## hydroxylated α-Al₂O₃(0001) slab carrying 15.3 bridging OH groups per square nanometre, reaction O-AlMe(OiPr)* + O → O-AlMe(OCMe2)* + OH (hydrogen abstraction by a radical; following O-H* + AlMe2(OiPr) → O-AlMe(OiPr)* + CH4; the grafted Al is bonded to one O and one OH of the surface), 1.37 nm² cell
r2SCAN+rVV10 results
remark: not checked against measurements; other bonds change too
reaction energy from separated reactants to separated products: -0.65 eV